Crystal & Case & Functional & Remark & Result \\
\hline
Mo_5/m-WO₃(001) (clean surface) & most favorable adsorption geometry found, cluster unreacted with the surface & rev-vdW-DF2 & the same calculation in r2SCAN+rVV10 missed its lab check & energy per atom relative to the bulk metal 1.65 eV; cluster binding energy per atom with respect to atoms in vacuum (> 0 if bound) 5.11 eV \\
a 6-atom Ru cluster on monolayer MoTe2 & lowest form found, unreacted with the surface & PBEsol & the same calculation in r2SCAN+rVV10 missed its lab check; rests on an intact structure that is metastable against reacting with the surface; its magnetic state differs between methods & energy per atom relative to the bulk metal 2.74 eV; cluster binding energy per atom with respect to atoms in vacuum (> 0 if bound) 5.02 eV; ΔE of fission into supported clusters of size 4 and 2 2.92 eV; ΔE of fission into supported clusters of size 3 and 3 3.78 eV \\
a 6-atom Pd cluster on α-cristobalite SiO2(101) with 4.9 F per nm² & lowest form found, unreacted with the surface & r2SCAN+rVV10 & this method missed its lab check; this method wrongly makes the bulk metal magnetic & energy per atom relative to the bulk metal 2.08 eV \\